Simulation summary

At the RPBE//rev-vdW-DF2 level, the ring → chain transition of a C6 cluster adsorbed on the (321) face of Mo (chain-C6: a chain of bare carbon atoms, ring-C6: a ring of bare carbon atoms) shows an activation barrier from the adsorbed reactant of 0.44 eV.

At the RPBE//rev-vdW-DF2 level, the elementary step SiCl2CH2CHCH2* → CH2CHCH2* + SiCl2* on NiSi(111) with mixed Ni/Si termination (remark: the saddle has no imaginary mode on a rigid slab) shows an activation barrier from the adsorbed reactant of 1.44 eV.

According to optB88-vdW//rev-vdW-DF2, the loss of one F atom from adsorbed Al(C2H5)F2 to the Al/Ni-terminated NiAl(110) surface, leaving Al(C2H5)F* and F* (remark: the same calculation in rev-vdW-DF2 missed its lab check; the top lies below the separated reactants or products) has an activation barrier from the adsorbed reactant of 0.70 eV and an energy of the transition state relative to the gas-phase reactant of -1.21 eV.

According to r2SCAN+rVV10//rev-vdW-DF2, the loss of one I atom from adsorbed CH3I to the Al/Ir-terminated IrAl(110) surface, leaving CH3* and I* (remark: the same calculation in rev-vdW-DF2 missed its lab check) has an activation barrier from the adsorbed reactant of 0.95 eV and an energy of the transition state relative to the gas-phase reactant of -0.14 eV.

At the rev-vdW-DF2 level, splitting of chemisorbed AlH3 into adsorbed AlH2 and a hydrogen adatom on Al-terminated θ-CuAl2(001) (remark: this method missed its lab check; the saddle is mainly another motion than the bond's breaking) shows an activation barrier from the adsorbed reactant of 0.44 eV and an energy of the transition state relative to the gas-phase reactant of -1.53 eV.

According to rev-vdW-DF2, surface decomposition of SiFI2* to SiFI* + I* on the Si termination of Mo3Si(110) (remark: this method missed its lab check) has an activation barrier from the adsorbed reactant of 0.22 eV.

According to optB88-vdW//rev-vdW-DF2, the reaction Ru(EtCp)(dmpd)* → Ru(dmpd)* + (EtCp)* on Ru(0001) precovered with 1.3 (EtCp) per nm² (1.59 nm² cell, dmpd: 2,4-dimethylpentadienyl) (remark: the same calculation in rev-vdW-DF2 missed its lab check on clean surfaces' barriers; DFT didn't follow the whole path; the saddle is mainly another motion than the bond's breaking) has an activation barrier from the adsorbed reactant of 1.19 eV.

According to rev-vdW-DF2, the splitting of CH3C(C)CH2* into CH3CC* and CH2* on the Al3Ta(110) surface with aluminum as the outermost layer (remark: this method missed its lab check) has an activation barrier from the adsorbed reactant of 1.23 eV.

According to r2SCAN+rVV10//rev-vdW-DF2, cleavage of hydrogen from surface-bound (CH3)3CNH, with (CH3)3CN and H both staying adsorbed, on tetragonal MoSi2(112) terminated by silicon (remark: the same calculation in rev-vdW-DF2 missed its lab check) has an activation barrier from the adsorbed reactant of 1.50 eV.

At the r2SCAN+rVV10//rev-vdW-DF2 level, SiClF* dissociation into SiCl* and F* on the Si-terminated C49-TiSi2(021) surface (a < c < b) (remark: the same calculation in rev-vdW-DF2 missed its lab check) shows an activation barrier from the adsorbed reactant of 1.02 eV.

According to optB88-vdW//rev-vdW-DF2, Zn(C2H5)2* → Zn(C2H5)* + C2H5* on Rh(111) precovered with 6.0 Cl atoms/nm² (1.01 nm² cell) (remark: the same calculation in rev-vdW-DF2 missed its lab check on clean surfaces' barriers) has an activation barrier from the adsorbed reactant of 0.08 eV.

At the rev-vdW-DF2 level, Ta(NH)F2(ads) → TaF2(ads) + NH(ads) on ε-TaN(10-11) (N termination) (remark: this method missed its lab check; the saddle has no imaginary mode on a rigid slab) shows an activation barrier from the adsorbed reactant of 0.68 eV.

According to RPBE//rev-vdW-DF2, Al(C2H5)3Cl* → Al(C2H5)2Cl* + C2H5* on Al-terminated γ-TiAl(110) (remark: only an estimate, as no saddle converged) has an activation barrier from the adsorbed reactant of 0.38 eV.

At the optB88-vdW//rev-vdW-DF2 level, N(CH3)3(a) → CH3N(CH2)CH3(a) + H(a) on the Ni(111) facet (remark: the same calculation in rev-vdW-DF2 missed its lab check) shows an activation barrier from the adsorbed reactant of 0.92 eV and an energy of the transition state relative to the gas-phase reactant of -0.29 eV.

At the RPBE//rev-vdW-DF2 level, the surface reaction CH2CHCH2* → CH2CCH2* + H* on the Ni-terminated δ-Ni2Si(100) surface (axes b < a < c) shows an activation barrier from the adsorbed reactant of 1.43 eV.

At the optB88-vdW//rev-vdW-DF2 level, CF3CO(a) → CF2CO(a) + F(a) on the Ir(211) facet (remark: the same calculation in rev-vdW-DF2 missed its lab check) shows an activation barrier from the adsorbed reactant of 1.12 eV.